Computed values

HSE06 hybrid DFT run on ZnSiAsP (space group Cc) finished: computed bandgap = 1.79 eV
diffusion Monte Carlo on cohesion (with LDA's fixed nodes, against r2SCAN) run on LiAlTe2 (space group I-42d) finished: DMC correction to the cohesive energy = 0.14 eV/atom
r2SCAN meta-GGA run on Nb3Si2 (space group P4/mbm) finished: incompressibility = 203 GPa
a photovoltaic cell's simulation (drift-diffusion, with HSE06's gap and AMSET on r2SCAN's bands) run on GeTe2 (space group I-42d) finished: solar cell efficiency = 0.583 %, fill factor under solar illumination = 33 %, short-circuit responsivity under the solar spectrum = 284 mA/W, Voc (solar illumination) = 0.06 V
HSE06 hybrid DFT run on tetragonal rutile SnO2 finished: computed smallest direct gap = 2.84 eV [observed: band gap = 3.5 eV (approximate)]
r2SCAN meta-GGA run on Fe6Ga2Al (space group C2/m), (11-2) surface finished: workfunction = 4.57 eV
r2SCAN meta-GGA run on (114) η-Mn3N2 surface finished: workfunction = 3.74 eV
r2SCAN meta-GGA run on SrMg2(PO4)2 (space group P-3) finished: mean atomic volume = 14.3 Å³ per atom
r2SCAN meta-GGA run on wurtzite BP (space group P63mc) finished: ion-clamped dielectric constant (r²SCAN) = 8.68 [observed: BP (zinc-blende, F-43m): electronic permittivity = 8.2]
r2SCAN meta-GGA run on Ba3P6O6N8 (space group P-3) finished: density ρ = 4.43 g/cm^3, energy relative to the most stable decomposition products = -69 meV atom⁻¹, E_coh = 5.35 eV/atom
HSE06 hybrid DFT run on NaSrAsS4 (space group Ama2) finished: computed smallest direct gap = 2.75 eV
r2SCAN meta-GGA run on (21-30) TiZn2 Laves phase surface finished: workfunction = 4.17 eV